When a N atom occupying a S lattice site (site 1 of 2) in 4Hb-TaS₂ (site fraction 1/24) is calculated with HSE06+D3(BJ), the energy of substitution is 1.1 eV. When a nanosheet of NbMn₂S₆ [C2/m] (1 monolayer) is calculated with HSE06+D3(BJ) (remark: doubtful: the cells may be in different spin or electronic states, so their differences needn't come from the stated change), the near-Fermi-level density of states (DOS, window half-width ≈ 0.2 eV) is 0.221 states/eV per atom and the spin polarisation near the Fermi level is 46.92 %. When FeMn₃Co₂Pt₄ [Amm2] is calculated with PBEsol (remark: not the ground state), the Mn–neighbour distance averaged over the 12 closest atoms is 2.689 Å. When a Sn atom occupying a Fe lattice site in L12 Fe₃Ge (16.7% Sn doping) is calculated with HSEsol, the near-Fermi-level density of states (DOS, window half-width ≈ 0.4 eV) is 0.296 states/eV per atom, the spin polarisation near the Fermi level is -26.75 %, the total spin moment m_s of the cell is 11.92 μB and the maximum atom-resolved spin moment is 3.012 μB. We ran HSE06 on a neutral H interstitial in Rb2PdH6 [Fm-3m] (36-atom cell, from the pure elements) (remark: doubtful: it includes the strain energy of another functional's geometry) and found that its formation energy E_f is 0.9 eV. We ran HSE06 on a Zn atom occupying an In lattice site in wolframite-type InTaO₄ (12.5% Zn doping) and found that its calculated largest gap near E_F is 4.861 eV, its calculated energy separation between the highest filled and lowest empty states is 0.246 eV, its total spin moment m_s of the cell is 1 μB and its maximum atom-resolved spin moment is 0.193 μB. When a Ga atom occupying a Si lattice site in zircon (ZrSiO₄) (site fraction 1/6) is calculated with HSE06, the calculated largest gap near E_F is 5.970 eV, the calculated energy separation between the highest filled and lowest empty states is 0.000 eV, the total spin moment m_s of the cell is 1 μB and the maximum atom-resolved spin moment is 0.124 μB. When undoped ZrSiO4 (body-centred tetragonal, I41/amd) is measured, the band gap is 6.5 eV (approximate experimental value). When Fe₇InN₂ [Fm3̄m] is calculated with SOGGA, the near-Fermi-level density of states (DOS, window half-width ≈ 0.4 eV) is 1.082 states/eV per atom, the spin polarisation near the Fermi level is -50.83 % and the maximum atom-resolved spin moment is 2.994 μB. We ran mBEEF on Zr₂InN [P2₁/m] and found that its near-Fermi-level density of states (DOS, window half-width ≈ 0.4 eV) is 0.511 states/eV per atom. We ran BEEF-vdW on a neutral Sr vacancy (9-fold site) in Sr₂HgP₂ [Cmc2₁] (30-atom supercell, elemental reference states) (remark: doubtful: it includes the strain energy of another functional's geometry) and found that its formation energy E_f is 4.1 eV. When La₂PdAgGe₂(112̄0) surface [P6̄m2] (6.6-Å-thick slab) is calculated with PBEsol, the calculated VBM–CBM gap is 0.0 eV. When the (11-20) surface of FePtPdNi [R3m] (4.0 Å film) is calculated with r2SCAN, the near-Fermi-level density of states (DOS, window half-width ≈ 0.2 eV) is 0.763 states/eV per atom, the spin polarisation near the Fermi level is -44.20 % and the maximum atom-resolved spin moment is 3.282 μB. When an Au atom occupying a Cu lattice site (site 3 of 4) in NiCu₃ [R3̄m] (16.7% Au doping) is calculated with MS-B86bl, the near-Fermi-level density of states (DOS, window half-width ≈ 0.4 eV) is 0.691 states/eV per atom. We ran PBEsol on Ta7NbN6 [C2/m] and found that its compression modulus is 330 GPa. We ran PBEsol on a Rh atom occupying a Ti lattice site in C54 TiSi₂ [Fddd] (site fraction 1/12) and found that its energy of substitution is 0.6 eV. When Cd₅HgO₆(010) surface [C2/m] (10.0-Å-thick slab) is calculated with r2SCAN, the nearest-neighbor distance averaged over all atoms is 2.280 Å, the separation of the film's two opposite outermost atomic planes is 8.230 Å and the shortest nearest-neighbor distance is 2.262 Å.